DFT results

Crystal & Symmetry & System & Functional & Result \\
\hline
TiSn$_{7}$O$_{16}$ & Immm & hole-type charge carriers & HSE06 + SOC & Seebeck coefficient S at T = 300 K and doping concentration 1e+18 cm⁻³ 547 uV/K; Seebeck coefficient S at T = 300 K and doping concentration 1e+19 cm⁻³ 350 uV/K; Seebeck coefficient S at T = 300 K and doping concentration 1e+20 cm⁻³ 166 uV/K; Seebeck coefficient S at T = 300 K and doping concentration 1e+21 cm⁻³ 50 uV/K \\
AgMg$_{2}$InSe$_{4}$ & I$\bar{4}$2m & - & r2SCAN+rVV10 & √⟨u_c²⟩ of Ag at 298 K 0.187 Å; Ag RMS displacement ⊥ c at 298 K 0.176 Å; √⟨u_c²⟩ of Mg at 298 K 0.136 Å; Mg RMS displacement ⊥ c at 298 K 0.132 Å; √⟨u_c²⟩ of In at 298 K 0.122 Å; In RMS displacement ⊥ c at 298 K 0.127 Å \\